Simulation summary

crystal & space group & system & functional & remark & excess energy of the relaxed damaged cell over the undamaged cell [eV] \\
\hline
BN & F$\bar{4}$3m & nitrogen recoil atom, E$_{recoil}$ = 29.7 eV, single run, T = 0 K, N = 184 atoms, CN = 4 (B), PKA direction [0.17 -1 0.01], 48° off the PKA→B bond vector, impact parameter b = 0.6 Å to N 3.6 Å ahead & PBEsol on r2SCAN geometries & not checked against measurements & 14.82 \\